DFT results

When a Ga atom (with a share of the trapped electrons; neighbours O at 1.82, 1.85 and 1.89 Å; nearest metal In at 2.89 Å; 1.63 Å from the defect) at an O vacancy (charge 0; the missing O was bonded to 2 In and 1 Ga; nearest metals Ga at 1.6 Å, In at 1.7 Å, In at 2.2 Å, Zn at 3.8 Å and In at 3.9 Å) in amorphous indium gallium zinc oxide with an atomic ratio of In:Ga:Zn = 2:1:1 is calculated with r2SCAN meta-GGA (remark: a learned potential made the glass), the number of s electrons gained within the atom's sphere on introducing the defect is 0.05.

We ran scalar-relativistic r2SCAN on an isolated pair of neutral I and Pt atoms (lowest electronic state found, head-on collision, by centre-of-mass energy) (remark: not checked against measurements; lacks spin-orbit coupling, which matters here) and found that its turning-point distance for a collision energy of 1 eV is 1.925 Å, its turning-point distance for a collision energy of 3 eV is 1.860 Å, its turning-point distance for a collision energy of 10 eV is 1.715 Å, its turning-point distance for a collision energy of 30 eV is 1.522 Å and its turning-point distance for a collision energy of 100 eV is 1.268 Å.

We ran HSE06 hybrid DFT on ruthenium at the yttrium position in YAl₃N₄ (Cm) (an ordered alloy) (remark: less sure for a partly filled d or f shell; a charge may not be stable; the host's gap may be too narrow) and found that its double acceptor level (−/2−) above E_v is 3.53 eV and its double acceptor level (−/2−) below E_c is 0.21 eV.

When Te-for-S substitution in a freestanding 1T-phase HfS₂ monolayer is calculated with HSE06 hybrid DFT (remark: such sites, shapes and spins missed their lab check), the N_↑ − N_↓ (q = 0) is 0.0 μB, the shortest Te–Hf bond length, charge state 0 is 2.90 Å and the Q_B(Te) at q = 0 is -0.89 e.